HSE predicts that Ti5Re3 (Pmm2) has a mean atomic volume of 16 Å3/atom. BEEF-vdW gives the KAuC2(110) surface (P4/mmm) (14.9 Å film) a calculated band gap of 2.1 eV. r2SCAN+SOC gives the VAu(010) surface (P21/m) (6.9 Å film) an electron work function of 4.2 eV. PET-OMat-S (machine-learned potential) predicts that Nb2Mn2FeAl (Cmcm) has a shear sound speed (polycrystalline) of 3.262 km s⁻¹ and a θ_D^el of 451.9 K. r²SCAN gives a neutral Zn vacancy (site 3 of 4) in Zn7SSe6 (Imm2) (28-atom cell) (remark: doubtful) a net μ_spin per cell of 0.293 μB and a highest spin magnetic moment among all atomic sites of 0.090 μB. HSE predicts that SrPdNiAl5 (Imm2) (remark: doubtful: it includes the strain energy of another functional's geometry) has an enthalpy of formation of -0.6 eV per atom. GGA-PBEsol predicts that vanadium-site Ta in Nb2VO6 (P42/mnm) (1 in 4) (remark: not the ground state) has a D(E) averaged from about 0.4 eV below to about 0.4 eV above E_F of 0.430 states/eV per atom, a spin polarization P close to the Fermi level of 20.11 %, a net μ_spin per cell of 5.527 μB and a highest spin magnetic moment among all atomic sites of 1.336 μB. r²SCAN predicts that Ti-site Hf (site 2 of 2) in La4Ti3O12 (R-3) (1 in 6) has a length of lattice vector a of 5.607 Å, a c of 26.27 Å, an average distance from the dopant site to its 6 nearest neighbors of 2.071 Å and a ΔV_atom/V_atom of 1.837 %.